crystal  case  method  remark  result
shorted Hf0.5Zr0.5O2-based FeCAP (Pca21 phase, (111) orientation) with Ir(111) electrodes  6 cation planes thick, ordered alloy, fcc Ir strained to fit the film, abrupt single-domain model, polarization counted from cubic fluorite, with 1/2 O removed and 1/2 F added for each outermost cation at its top interface, polarized toward the top interface, at the interface that the polarization points toward  r2SCAN+rVV10  not checked against measurements  d(outermost film cations–first electrode plane) 2.66 Å; buckling of the interfacial electrode plane 0.20 Å; QTAIM charge per unit area on the closer half of the electrode -3.07 e/nm²; ⟨q_Bader⟩ of the film's outermost F atoms -0.81 e; ⟨q_Bader⟩ of the film's outermost O atoms -1.22 e; signed distance from the film's outermost cation plane to its outermost fluorine atom (outward positive) 0.11 Å
Ru/o-Hf0.5Zr0.5O2/Ru stack in short circuit ((111)-oriented Pca2_1 film, (0001)-oriented metal)  6 cation planes thick, ordered alloy, hcp Ru strained to fit the film, abrupt single-domain model, polarization counted from cubic fluorite, with Mo in place of the metal of the electrode's first plane at its top interface, polarized away from the top interface, at the interface that the polarization points toward  r2SCAN+rVV10  not checked against measurements  d(outermost film cations–first electrode plane) 2.76 Å; buckling of the interfacial electrode plane 0.16 Å; QTAIM charge per unit area on the closer half of the electrode -0.83 e/nm²; ⟨q_Bader⟩ of the film's outermost O atoms -1.27 e; signed distance from the film's outermost cation plane to its outermost oxygen atom (outward positive) 0.76 Å
shorted metal/ferroelectric/metal capacitor with a tetragonal BaTiO3 (001) film (space group P4mm) between a SrO-ended SrRuO3(001) bottom contact and an Al(001) top contact  17 cation planes thick, ending in TiO2, cubic perovskite SrRuO3 and fcc Al strained to fit the film, abrupt single-domain model, polarized away from the top interface, reached by spontaneous reversal from the opposite polarity, at the interface that the polarization points away from  r2SCAN+rVV10  not checked against measurements; an electrode reconstructed  d(outermost film cations–first electrode plane) 2.14 Å; buckling of the interfacial electrode plane 0.01 Å; QTAIM charge per unit area on the closer half of the electrode 6.36 e/nm²; ⟨q_Bader⟩ of the film's outermost O atoms -1.47 e; signed distance from the film's outermost cation plane to its outermost oxygen atom (outward positive) 0.27 Å
capacitor stack at 0 V (film: wurtzite Zn0.67Mg0.33O (0001), both electrodes: B-terminated ZrB2 (0001))  8 cation planes thick, ordered alloy with zigzag chains of the rarer cation, AlB2-type ZrB2 strained to fit the film, abrupt single-domain model, at the interface that the polarization points toward  r2SCAN+rVV10  not checked against measurements  d(outermost film cations–first electrode plane) 2.25 Å; buckling of the interfacial electrode plane 0.06 Å; QTAIM charge per unit area on the closer half of the electrode -3.01 e/nm²; ⟨q_Bader⟩ of the film's outermost O atoms -1.40 e; signed distance from the film's outermost cation plane to its outermost oxygen atom (outward positive) -0.69 Å
Ru/o-ZrO2/Ru stack in short circuit ((111)-oriented Pca2_1 film, (0001)-oriented metal)  6 cation planes thick, hcp Ru strained to fit the film, abrupt single-domain model, polarization counted from cubic fluorite, with 1/2 O removed and 1/2 F added for each outermost cation at its top interface, polarized toward the top interface, at the interface that the polarization points toward  r2SCAN+rVV10  not checked against measurements  d(outermost film cations–first electrode plane) 2.70 Å; buckling of the interfacial electrode plane 0.10 Å; QTAIM charge per unit area on the closer half of the electrode -2.26 e/nm²; ⟨q_Bader⟩ of the film's outermost F atoms -0.82 e; ⟨q_Bader⟩ of the film's outermost O atoms -1.25 e; signed distance from the film's outermost cation plane to its outermost fluorine atom (outward positive) 0.24 Å
wurtzite Al0.67Sc0.33N(0001) capacitor with short-circuited Mo(110) electrodes  8 cation planes thick, ordered alloy with zigzag chains of the rarer cation, bcc Mo strained to fit the film, single domain, with 1/3 O added for each outermost cation at its top interface, polarized toward the top interface, at the interface that the polarization points away from  r2SCAN+rVV10  not checked against measurements; an interface reacted  d(outermost film cations–first electrode plane) 2.55 Å; buckling of the interfacial electrode plane 0.29 Å; QTAIM charge per unit area on the closer half of the electrode 3.32 e/nm²; ⟨q_Bader⟩ of the film's outermost N atoms -2.01 e; signed distance from the film's outermost cation plane to its outermost nitrogen atom (outward positive) 0.86 Å
short-circuited Ir/PbZr0.5Ti0.5O3/Ir heterostructure (tetragonal P4mm film, all layers (001)-oriented)  16 cation planes thick, ending in (Zr,Ti)O2 below and PbO above, ordered alloy, fcc Ir strained to fit the film, abrupt single-domain model, polarized away from the top interface, at the interface that the polarization points toward  r2SCAN+rVV10  not checked against measurements  d(outermost film cations–first electrode plane) 1.99 Å; buckling of the interfacial electrode plane 0.19 Å; QTAIM charge per unit area on the closer half of the electrode -1.56 e/nm²; ⟨q_Bader⟩ of the film's outermost O atoms -1.21 e; signed distance from the film's outermost cation plane to its outermost oxygen atom (outward positive) -0.16 Å
shorted thin-film capacitor of wurtzite-structured Al0.67Sc0.33N(0001) with Ti-terminated TiN(111) as top and bottom electrodes  8 cation planes thick, ordered alloy with zigzag chains of the rarer cation, rock-salt TiN strained to fit the film, single domain, with Mg in place of all the outermost cations at its top interface, polarized toward the top interface, at the interface that the polarization points toward  r2SCAN+rVV10  not checked against measurements; the electrode is strained by up to 5.6%; an interface reacted; the film reconstructed here  d(outermost film cations–first electrode plane) 2.56 Å; buckling of the interfacial electrode plane 0.14 Å; QTAIM charge per unit area on the closer half of the electrode 10.98 e/nm²; ⟨q_Bader⟩ of the film's outermost N atoms -1.91 e; signed distance from the film's outermost cation plane to its outermost nitrogen atom (outward positive) 1.39 Å
ferroelectric orthorhombic (Pca2_1) Hf0.5Zr0.5O2(001) sandwiched between RuAl(110) electrodes under short-circuit conditions  8 cation planes thick, ordered alloy, CsCl-type RuAl strained to fit the film, abrupt single-domain model, polarization counted from cubic fluorite, with 1/2 F added for each outermost cation at its top interface, polarized toward the top interface, at the interface that the polarization points toward  r2SCAN+rVV10  not checked against measurements  d(outermost film cations–first electrode plane) 2.64 Å; buckling of the interfacial electrode plane 0.37 Å; QTAIM charge per unit area on the closer half of the electrode 1.94 e/nm²; ⟨q_Bader⟩ of the film's outermost F atoms -0.80 e; ⟨q_Bader⟩ of the film's outermost O atoms -1.37 e; signed distance from the film's outermost cation plane to its outermost fluorine atom (outward positive) 0.03 Å
Mo/o-Hf0.5Zr0.5O2/Mo stack in short circuit ((001)-oriented Pca2_1 film, (110)-oriented metal)  8 cation planes thick, ordered alloy, bcc Mo strained to fit the film, abrupt single-domain model, polarization counted from cubic fluorite, with V in place of all the outermost cations and 1/2 O added for each outermost cation at its top interface, polarized away from the top interface, at the interface that the polarization points away from  r2SCAN+rVV10  not checked against measurements; the film reconstructed here  d(outermost film cations–first electrode plane) 2.72 Å; buckling of the interfacial electrode plane 0.24 Å; QTAIM charge per unit area on the closer half of the electrode 6.82 e/nm²; ⟨q_Bader⟩ of the film's outermost O atoms -1.11 e; signed distance from the film's outermost cation plane to its outermost oxygen atom (outward positive) 1.55 Å
a shorted capacitor of wurtzite ZnO (0001) between Hf-ended HfN(111) electrodes  8 cation planes thick, rock-salt HfN strained to fit the film, single domain, at the interface that the polarization points toward  r2SCAN+rVV10  not checked against measurements; an interface reacted; the film reconstructed here  d(outermost film cations–first electrode plane) 3.17 Å; buckling of the interfacial electrode plane 0.00 Å; QTAIM charge per unit area on the closer half of the electrode 12.33 e/nm²; ⟨q_Bader⟩ of the film's outermost O atoms -1.38 e; signed distance from the film's outermost cation plane to its outermost oxygen atom (outward positive) 2.05 Å
a shorted capacitor of wurtzite Ga0.67Sc0.33N (0001) between B-ended TiB2(0001) electrodes  8 cation planes thick, ordered alloy with zigzag chains of the rarer cation, AlB2-type TiB2 strained to fit the film, single domain, at the interface that the polarization points away from  r2SCAN+rVV10  not checked against measurements; the electrode is strained by up to 5.3%; an electrode reconstructed; an interface reacted  d(outermost film cations–first electrode plane) 2.50 Å; buckling of the interfacial electrode plane 1.09 Å; QTAIM charge per unit area on the closer half of the electrode 10.54 e/nm²; ⟨q_Bader⟩ of the film's outermost N atoms -1.93 e; signed distance from the film's outermost cation plane to its outermost nitrogen atom (outward positive) 2.88 Å